First-principles data

Task: estimate the DFT (PBEsol) result for Nb_1 on Pd(100).
Answer: closest Pd separation at the diffusion saddle point (lowest-barrier hop) 2.23 angstrom, z_TS − z_top(clean) for the lowest-barrier hop 1.44 angstrom, Bader partial charge at the lowest-barrier hop's transition state 1.11 e and adatom spin moment magnitude (Hirshfeld) at the lowest-barrier hopping saddle point 0.00 μ_B